- Ni8Mg3Er (R3m), (10-14) face, spin polarization neglected: r²SCAN γ_surf 1.87 J m-2
- AlCdSbS (Pca21), (010) face: r2SCAN+rVV10 γ_surf 0.40 J m-2
- MgAg2GeO4 (Pc), (10-1) face: r²SCAN (remark: may be polar) γ_surf 0.91 J m-2
- CaAu6Bi2 (P3m1), (10-10) surface: r²SCAN γ_surf 0.75 J m-2
- NbSi (Pnma), (210) face: r²SCAN γ_surf 1.31 J m-2
- Ti2Sr3O6 (I4/mmm), (001) face: r²SCAN γ_surf 0.72 J m-2
- ThNd2Si4 (Immm), (112) face: r²SCAN γ_surf 1.01 J m-2
- Ti6Ge5 (Ibam), (101) surface: r²SCAN γ_surf 1.71 J m-2